cristobalite-like GeSe2 (I-42d), Ag on Ge's site by DD-RSH-CAM (remark: this charge state isn't settled) → closest silver–selenium distance, charge state +3 2.72 Å, Ag off-site displacement, q = +3 1.71 Å, closest silver–selenium distance, charge state +2 2.62 Å, Ag off-site displacement, q = +2 1.90 Å, closest silver–selenium distance, charge state +1 2.55 Å, Ag off-site displacement, q = +1 1.80 Å